Computed values

| Compound | Space group | Method | Fröhlich coupling constant α for electrons | E_b (electron polaron) [meV] | Electron-polaron mass m_pol [mₑ] | Mean energy of the longitudinal polar phonons [meV] |
|---|---|---|---|---|---|---|
| CaH2P2O7 | C2/c | r²SCAN | 2.77 | 195 | 0.93 | 68 |